Calculations on Nd2WO6 (P212121) with DFT (r2SCAN) yield a largest longitudinal piezoelectric stress constant of 0.20 C m⁻², a piezoelectric coefficient d33 maximized over crystal orientation of 1.8 pC/N, a largest shear piezoelectric strain coefficient of 11.2 pC/N, an abs(dh) of 0.0 pC/N, a longitudinal g_max of 11.0 mV m/N and a maximum k_t² of 0.1 %. With DFT (r2SCAN), we obtain for monoclinic SrAl2O4 a largest longitudinal piezoelectric stress constant of 0.94 C m⁻², a piezoelectric coefficient d33 maximized over crystal orientation of 8.5 pC/N, a largest shear piezoelectric strain coefficient of 10.3 pC/N, an abs(dh) of 4.7 pC/N, a longitudinal g_max of 99.0 mV m/N and a maximum k_t² of 7.3 %. With DFT (r2SCAN), we obtain for GaAl3As4 (P-43m) a largest longitudinal piezoelectric stress constant of 0.12 C m⁻², a piezoelectric coefficient d33 maximized over crystal orientation of 1.1 pC/N, a largest shear piezoelectric strain coefficient of 1.8 pC/N, an abs(dh) of 0.0 pC/N, a longitudinal g_max of 10.9 mV m/N and a maximum k_t² of 0.1 %. Calculations on Cd2SnSiP4 (I-4) with DFT (r2SCAN) yield a largest longitudinal piezoelectric stress constant of 0.13 C m⁻², a piezoelectric coefficient d33 maximized over crystal orientation of 1.3 pC/N, a largest shear piezoelectric strain coefficient of 3.4 pC/N, an abs(dh) of 0.0 pC/N, a longitudinal g_max of 11.6 mV m/N and a maximum k_t² of 0.1 %. With DFT (r2SCAN), we obtain for Ti3Pd4Sb4 (I-42m) a largest longitudinal piezoelectric stress constant of 0.18 C m⁻², a piezoelectric coefficient d33 maximized over crystal orientation of 1.8 pC/N, a largest shear piezoelectric strain coefficient of 3.2 pC/N, an abs(dh) of 0.0 pC/N, a longitudinal g_max of 8.4 mV m/N and a maximum k_t² of 0.1 %. With DFT (r2SCAN), we obtain for Na4MgSi2Se6 (C2) a largest longitudinal piezoelectric stress constant of 0.05 C m⁻², a piezoelectric coefficient d33 maximized over crystal orientation of 1.6 pC/N, a largest shear piezoelectric strain coefficient of 3.6 pC/N, an abs(dh) of 0.3 pC/N, a longitudinal g_max of 17.3 mV m/N and a maximum k_t² of 0.1 %. Calculations on CaLaCrTaO6 (Pc) with r2SCAN+U and HSE06 yield a largest longitudinal piezoelectric stress constant of 0.33 C m⁻², a piezoelectric coefficient d33 maximized over crystal orientation of 3.5 pC/N, a largest shear piezoelectric strain coefficient of 6.2 pC/N, an abs(dh) of 2.7 pC/N, a longitudinal g_max of 14.0 mV m/N and a maximum k_t² of 0.3 %.